Crystal  Space group  System  Method  Remark  Result
Ru-Rh-Zn compound RuRh$_{2}$Zn  No. 119  -  PBEsol  -  density of states within about 0.2 eV of the Fermi level 0.992 states/eV per atom; mean Fermi velocity 3.371 10⁵ m/s; shear modulus (Hill average) 101.9 GPa; Young's modulus (Hill average) 269.6 GPa; elastic constant C11 349.7 GPa; elastic constant C12 216.5 GPa
Eu-Ti-Ir compound EuTi$_{2}$Ir$_{2}$  No. 139  -  PBEsol+U  -  density of states within about 0.2 eV of the Fermi level 0.869 states/eV per atom; spin polarisation near the Fermi level 14.00 %; largest spin moment on one atom 6.707 μB
Ta-Mo compound TaMo$_{5}$  No. 10  +2% uniaxial strain along [100], other dimensions held  PBEsol  doubtful: it relaxed to a cell whose proportions differ from the given one's by over 8%  density of states within about 0.2 eV of the Fermi level 0.511 states/eV per atom; energy relative to the unstrained cell 7.930 meV/atom; uniaxial stress, positive in tension 7.836 GPa
SrRu$_{2}$GeAs  No. 107  +1% biaxial strain in the (001) plane  LDA  -  density of states within about 0.2 eV of the Fermi level 0.471 states/eV per atom; energy relative to the unstrained cell 2.752 meV/atom; mean in-plane stress, positive in tension 2.450 GPa
Co2ZnSn  Fm-3m  -  optB88-vdW  -  density of states within about 0.2 eV of the Fermi level 0.678 states/eV per atom; mean Fermi velocity 2.975 10⁵ m/s; spin polarisation near the Fermi level 33.76 %; largest spin moment on one atom 0.216 μB
Au-Ga-Sn compound Au$_{2}$Ga$_{2}$Sn  No. 164  -  PBEsol  -  density of states within about 0.2 eV of the Fermi level 0.408 states/eV per atom; Drude plasma energy (mean over directions) 8.206 eV; Drude plasma energy (in the basal plane) 8.297 eV; Drude plasma energy (along c) 8.021 eV; resistivity times mean free path, ρλ (mean over directions) 8.629 10⁻¹⁶ Ω m²; resistivity times mean free path, ρλ (in the basal plane) 8.505 10⁻¹⁶ Ω m²
TiSnS$_{2}$Te$_{2}$  No. 156  on the lattice of ZrSnS2Te2  r²SCAN+D3(BJ)  -  density of states within about 0.2 eV of the Fermi level 0.176 states/eV per atom
vanadium molybdenum silicide VMoSi$_{2}$  No. 25  -  MGGAC  -  density of states within about 0.2 eV of the Fermi level 0.572 states/eV per atom; mean Fermi velocity 4.040 10⁵ m/s